Computed values

[r²SCAN] non-crystalline Ga-Zn oxide of metal composition Ga:Zn = 1:5, Zn atom (bonded to 4 O; 3.84 Å from the defect) at interstitial H (charge -1; as a hydroxyl; nearest metals Zn at 2.3 Å, Zn at 2.5 Å, Zn at 2.8 Å, Zn at 3.0 Å and Zn at 3.4 Å) (remark: such values missed their lab check; a learned potential made the glass; metals trap two of the electrons, and in HSE06 such forms are almost never as stable as charge +1; includes a lasting rearrangement of the glass): ⁶⁷Zn quadrupolar coupling constant C_Q = 20.1 MHz, η_Q = 0.39
[r²SCAN] non-crystalline Ga-Zn oxide of metal composition Ga:Zn = 1:2, Zn atom (bonded to 4 O; 2.62 Å from the defect) at an O vacancy holding two H (charge +2; as one H on metal and a hydroxyl; the missing O was bonded to 2 Ga and 1 Zn; nearest metals Ga at 1.9 Å, Ga at 1.9 Å, Ga at 2.9 Å, Zn at 3.0 Å and Zn at 3.3 Å) (remark: such values missed their lab check; a learned potential made the glass; the sign means little, as η is near 1): ⁶⁷Zn quadrupolar coupling constant C_Q = -28.2 MHz, η_Q = 1
[r²SCAN] non-crystalline In-Zn oxide of metal composition In:Zn = 1:2, Zn atom (bonded to 4 O; 2.85 Å from the defect) at an O vacancy (charge +2; the missing O was bonded to 3 Zn; nearest metals Zn at 2.1 Å, Zn at 2.2 Å, Zn at 2.8 Å, Zn at 2.8 Å and Zn at 3.2 Å) (remark: such values missed their lab check; a learned potential made the glass; the sign means little, as η is near 1): ⁶⁷Zn quadrupolar coupling constant C_Q = -20.3 MHz, η_Q = 0.98
[HSE06 on r2SCAN geometries] non-crystalline Ga-Zn oxide of metal composition Ga:Zn = 1:1, Zn atom (neighbours O at 1.88, 1.94, 2.03 and 2.12 Å; nearest metal Ga at 2.81 Å; 2.55 Å from the defect) at an O vacancy (charge +2; the missing O was bonded to 1 Ga and 2 Zn; nearest metals Zn at 2.5 Å, Zn at 2.5 Å, Ga at 2.8 Å, Ga at 3.1 Å and Ga at 3.4 Å) (remark: such values missed their lab check; a learned potential made the glass; includes a lasting rearrangement of the glass): ⁶⁷Zn quadrupolar coupling constant C_Q = 30.5 MHz, η_Q = 0.62
[LAK on r2SCAN geometries] non-crystalline In-Zn oxide of metal composition In:Zn = 1:5, Zn atom (bonded to 4 O; 3.47 Å from the defect) at an O vacancy (charge 0; the missing O was bonded to 1 In and 3 Zn; nearest metals Zn at 1.7 Å, Zn at 1.7 Å, Zn at 1.7 Å, In at 2.5 Å and In at 3.4 Å) (remark: such values missed their lab check; a learned potential made the glass): ⁶⁷Zn quadrupolar coupling constant C_Q = -20.3 MHz